First-principles data

RhSi (Pnma), Fe diffusion via vacancies, substitutional on the Rh site, paired with a Rh vacancy, b < a < c setting by optB86b-vdW on r2SCAN geometries (remark: the same calculation in r2SCAN missed its lab check; an upper bound) => activation energy for diffusion with a frozen-in vacancy concentration 2.45 eV
ScAl (Pm-3m), Bi diffusion via vacancies, Al-site substitutional–vacancy pair, vacancy also on the Al site by DFT-r2SCAN (remark: this method missed its lab check; the whole cell distorts, so it may depend on the cell's size; an upper bound) => activation energy for diffusion with a frozen-in vacancy concentration 2.26 eV
NiAl (Pm-3m), La diffusion via vacancies, Ni-site substitutional–vacancy pair, vacancy also on the Ni site by optB86b-vdW on r2SCAN geometries (remark: the same calculation in r2SCAN missed its lab check; may not be converged with the cell's size) => activation energy for diffusion with a frozen-in vacancy concentration 1.26 eV
Ta2AlC (P6_3/mmc), Sb diffusion via vacancies, Al-site substitutional–vacancy pair, vacancy also on the Al site by RPBE on r2SCAN geometries (remark: the same calculation in r2SCAN missed its lab check) => activation energy for diffusion with a frozen-in vacancy concentration 0.25 eV
RuTi (Pm-3m), La diffusion via vacancies, starting from La_Ru + V_Ru, lowest-energy pair with La moved to the Ti site by optB86b-vdW on r2SCAN geometries (remark: the same calculation in r2SCAN missed its lab check; a structure wasn't relaxed in its final electronic state; may not be converged with the cell's size; an upper bound) => activation energy for diffusion with a frozen-in vacancy concentration 3.12 eV
V2N (P-31m), Mo diffusion via vacancies, replacing vanadium, with a vanadium-site vacancy as its partner by PBEsol on r2SCAN geometries (remark: the same calculation in r2SCAN missed its lab check; a lower path may be missing) => activation energy for diffusion with a frozen-in vacancy concentration 2.51 eV
TaSi2 (P6_222), Sn diffusion via vacancies, Si-site substitutional–vacancy pair, vacancy also on the Si site by DFT-r2SCAN (remark: this method missed its lab check) => activation energy for diffusion with a frozen-in vacancy concentration 0.62 eV
TiSi2 (Fddd), Ca diffusion via vacancies, replacing silicon, with a silicon-site vacancy as its partner, axes labelled in order of increasing length a, b, c by PBEsol on r2SCAN geometries (remark: the same calculation in r2SCAN missed its lab check) => activation energy for diffusion with a frozen-in vacancy concentration 0.39 eV
Ru2Al3 (I4/mmm), Mn migration by the vacancy mechanism, on Ru's site, paired with a vacancy of Ru by DFT-r2SCAN (remark: this method missed its lab check; an upper bound) => activation energy for diffusion with a frozen-in vacancy concentration 3.24 eV
Nb2N (P-31m), Rh diffusion via vacancies, Nb-site substitutional–vacancy pair, vacancy also on the Nb site by optB86b-vdW on r2SCAN geometries (remark: the same calculation in r2SCAN missed its lab check) => activation energy for diffusion with a frozen-in vacancy concentration 2.45 eV
RhAl (Pm-3m), Ir diffusion via vacancies, starting from Ir_Al + V_Al, lowest-energy pair with Ir moved to the Rh site by optB86b-vdW on r2SCAN geometries (remark: the same calculation in r2SCAN missed its lab check; an upper bound) => activation energy for diffusion with a frozen-in vacancy concentration 1.88 eV
OsAl (Pm-3m), Ca diffusion via vacancies, Al-site substitutional–vacancy pair, vacancy also on the Al site by optB86b-vdW on r2SCAN geometries (remark: the same calculation in r2SCAN missed its lab check; an upper bound) => activation energy for diffusion with a frozen-in vacancy concentration 3.40 eV
Pd2Si (P-62m), Ca diffusion via vacancies, Pd-site substitutional–vacancy pair, vacancy also on the Pd site by optB86b-vdW on r2SCAN geometries (remark: the same calculation in r2SCAN missed its lab check) => activation energy for diffusion with a frozen-in vacancy concentration 0.95 eV
MoP (P-6m2), Mg diffusion via vacancies, Mo-site substitutional–vacancy pair, vacancy also on the Mo site by optB86b-vdW on r2SCAN geometries (remark: the same calculation in r2SCAN missed its lab check; a structure wasn't relaxed in its final electronic state; a saddle isn't fully relaxed) => activation energy for diffusion with a frozen-in vacancy concentration 3.73 eV
Ni2Al3 (P-3m1), In migration by the vacancy mechanism, starting from In on Ni's site and a vacancy of Ni, whose lowest pair has In moved to Al's site by RPBE on r2SCAN geometries (remark: the same calculation in r2SCAN missed its lab check; an upper bound) => activation energy for diffusion with a frozen-in vacancy concentration 1.41 eV
TaC (Fm-3m), K diffusion via vacancies, Ta-site substitutional–vacancy pair, vacancy also on the Ta site by PBEsol on r2SCAN geometries (remark: the same calculation in r2SCAN missed its lab check) => activation energy for diffusion with a frozen-in vacancy concentration 5.67 eV
Mo2C (Pbcn), Fe diffusion via vacancies, replacing molybdenum, paired with a molybdenum vacancy, with a < c < b by RPBE on r2SCAN geometries (remark: the same calculation in r2SCAN missed its lab check) => activation energy for diffusion with a frozen-in vacancy concentration 2.40 eV
ZrC (Fm-3m), Ag diffusion via vacancies, Zr-site substitutional–vacancy pair, vacancy also on the Zr site by PBEsol on r2SCAN geometries (remark: the same calculation in r2SCAN missed its lab check; a lower resting form isn't counted; an upper bound; a lower path may be missing) => activation energy for diffusion with a frozen-in vacancy concentration 1.14 eV
NbC (Fm-3m), Li diffusion via vacancies, Nb-site substitutional–vacancy pair, vacancy also on the Nb site by PBEsol on r2SCAN geometries (remark: the same calculation in r2SCAN missed its lab check; the ideal crystal is unstable in this method; may not be converged with the cell's size) => activation energy for diffusion with a frozen-in vacancy concentration 4.84 eV
IrAl (Pm-3m), Rh diffusion via vacancies, Al-site substitutional–vacancy pair, vacancy also on the Al site by DFT-r2SCAN (remark: this method missed its lab check; the ideal crystal is unstable in this method; may not be converged with the cell's size; an upper bound) => activation energy for diffusion with a frozen-in vacancy concentration 2.46 eV
Ni2Si (Pnma), Ga diffusion via vacancies, substitutional on the Ni site, paired with a Ni vacancy, b < a < c setting by DFT-r2SCAN (remark: this method missed its lab check) => activation energy for diffusion with a frozen-in vacancy concentration 1.00 eV
HfC (Fm-3m), Ag migration by the vacancy mechanism, on Hf's site, paired with a vacancy of Hf by DFT-r2SCAN (remark: this method missed its lab check; an upper bound; a lower path may be missing) => activation energy for diffusion with a frozen-in vacancy concentration 3.31 eV
NiSi (Pnma), Ir diffusion via vacancies, from Ir_Si plus V_Si, ground-state pair has Ir moved to the Ni sublattice, lattice parameters b < a < c by PBEsol on r2SCAN geometries (remark: the same calculation in r2SCAN missed its lab check) => activation energy for diffusion with a frozen-in vacancy concentration 0.67 eV
NbSi2 (P6_222), In diffusion via vacancies, Si-site substitutional–vacancy pair, vacancy also on the Si site by DFT-r2SCAN (remark: this method missed its lab check) => activation energy for diffusion with a frozen-in vacancy concentration 0.68 eV